Calculated properties

r2SCAN+rVV10 predicts that Sr on In's site in In3AlAs4 [P-43m] (an ordered alloy) has a distance from the Sr atom to its nearest neighbour, As (charge 0) of 2.90 Å, a displacement of the Sr atom from the lattice site (charge 0) of 0.45 Å, a distance from the Sr atom to its nearest neighbour, As (charge -1) of 2.89 Å and a displacement of the Sr atom from the lattice site (charge -1) of 0.06 Å.